Calculated properties

iPrOH adsorbed on W(110), with half a layer of O in threefold hollows (2×1), coverage 0.88 per nm², intact
functional: r2SCAN+rVV10
remark: not checked against measurements
energy of adsorption, negative when adsorption is favorable: -1.11 eV

elementary step Ir(CH₃C(O)CC(CH₃)O)(C₂H₄)₂* → Ir(C₂H₄)₂* + CH₃C(O)CC(CH₃)O* over the Ir(211) slab
functional: optB88-vdW//rev-vdW-DF2
remark: this method puts whole depositions too far uphill
energy change of the surface reaction, each species adsorbed on its own: -0.99 eV

initially bare Si(100), with buckled dimers (p(2×2)), after adsorbing 10.2 Br per nm², removal of one surface atom as SiBr4(g), 1.18 nm² cell
functional: RPBE//r2SCAN+rVV10
remark: not checked against measurements; a rebuilt layer, which a real surface needn't reach; an upper bound
removal energy at the easiest site found, with any ligands taken from the surface: -0.80 eV

Si-N hydrolysis step in acidic wet etching of SiCN (modeled by the Si(OH)₃-NHCH₃ cluster) with aqueous H₃O⁺, explicit solvation by 3 further H2O, 1 mol dm⁻³ etchant, associative mechanism as an alternative to the lowest route found
functional: ωB97M-V/C-PCM//B3LYP-D4
remark: this method missed its lab check; ωB97M-V's Si-N barriers are far below those from measured etch rates
Gibbs energy of activation at 25 °C taken as the largest increase from the reactants or any preceding minimum: 44.9 kJ mol⁻¹

InGaZnO₄ in a low-density amorphous state at 5.24 g/cm³, O atom (bonded to 2 In and 1 Ga; to 2 In, 1 Ga and 1 Zn without the defect; 3.34 Å from the defect) at interstitial H (charge -1; as H on metal; nearest metals Ga at 1.5 Å, Ga at 2.8 Å, Zn at 3.0 Å, Ga at 3.1 Å and Zn at 3.7 Å)
functional: r2SCAN meta-GGA
remark: not checked against measurements; a learned potential made the glass; usually not the lowest form at this charge; without the cell's charged background, about 0.2 eV higher per unit of positive charge; with the core hole its sign may differ
initial-state O 1s binding energy relative to the average for oxygen in the defect-free film: -0.17 eV
initial-state oxygen 1s core-electron binding energy minus that of the same atom without the defect: -0.15 eV

Gd,Ta co-doped antipolar orthorhombic Pbca Hf₀.₅Zr₀.₅O₂ with 6.25% Gd and 6.25% Ta on the cation sites, 0 GPa, Hf₁₄Zr₁₄Gd₂Ta₂O₆₄ quasirandom supercell, single configuration
functional: r2SCAN+rVV10
remark: not checked against measurements
ΔE relative to the polar Pca2_1 phase: -17.1 meV per formula unit

amorphous multicomponent oxide with In, Ga and Zn cations in a mole ratio of 1:1:4, Zn atom (bonded to 4 O; 3.53 Å from the defect) at an O vacancy holding one H (charge -1; as H on metal; the missing O was bonded to 4 Zn; nearest metals Zn at 1.9 Å, Zn at 2.1 Å, Zn at 2.1 Å, Zn at 2.8 Å and Zn at 3.0 Å)
functional: HSE06 on r2SCAN geometries
remark: such values missed their lab check; a learned potential made the glass; it may ionize in a larger cell; metals trap two of the electrons, and in HSE06 such forms are almost never as stable as charge +1
⁶⁷Zn quadrupolar coupling constant C_Q: 27.1 MHz

β-Si3N4(0001) with 6.0 NH2 and 6.0 NH per nm², Al atom (bonded to 3 C, and to N of the surface) of intact adsorbed AlEt3, coverage 0.67 per nm²
functional: PBEsol ΔSCF on r2SCAN+rVV10 geometries
remark: its lab check passed, but had no case like this; its calibration, in a metal, may not carry over
Al 2p3/2 binding energy (referenced to the vacuum level of the adsorbate-free surface, calibrated to one measured line): 75.70 eV

a regular Ge-O bond near the interface of GeO2 on Ge(001), 1.4 Å into the amorphous GeO2 from interface 1, total charge 0, reaction: Ge-O + HF → Ge-F + H-O
functional: HSE06 hybrid DFT
remark: one path at one site in one model; may include a change elsewhere in the stack; not checked against measurements
apparent activation energy relative to the separated neutral site and gas-phase HF: 0.51 eV
energy of the reaction-path end point relative to the neutral site and HF at infinite separation: -0.11 eV

amorphous multicomponent oxide with In, Ga and Zn cations in a mole ratio of 2:2:1, In atom (bonded to 6 O; 3.57 Å from the defect) at interstitial H (charge -1; as H on metal; nearest metals Zn at 1.6 Å, In at 2.0 Å, In at 3.3 Å, Ga at 3.4 Å and In at 3.6 Å)
functional: r2SCAN meta-GGA
remark: such values missed their lab check, which had only other elements; a learned potential made the glass; usually not the lowest form at this charge; includes a lasting rearrangement of the glass
¹¹⁵In NQCC (C_Q): 156 MHz
ηQ: 0.89

interfacial O in the Ru(0001)/N-TiN(111) coincidence interface (N-terminated TiN), solute replacing the most open Ru atom, one per 1.01 nm², 16:13 surface-cell coincidence, 13.9° rotation, strain on TiN 0.3% and 0.3%
functional: r2SCAN meta-GGA
remark: not checked against measurements; an idealized interface, with no sites tried inside the TiN; the solute relaxes over 1 Å off that site
segregation energy relative to an interstitial site in bulk Ru (negative = favorable segregation): -0.04 eV

amorphous In-Ga-Zn oxide (In:Ga:Zn = 1:4:1), O atom (bonded to 2 Ga and 2 Zn; 2.56 Å from the defect) at an O vacancy holding one H (charge +1; as H on metal; the missing O was bonded to 3 Ga; nearest metals Ga at 1.8 Å, Ga at 2.0 Å, Ga at 2.2 Å, Ga at 3.1 Å and Zn at 3.1 Å)
functional: r2SCAN meta-GGA
remark: such values missed their lab check; a learned potential made the glass
¹⁷O quadrupole coupling constant (C_Q): -2.36 MHz
ηQ: 0.31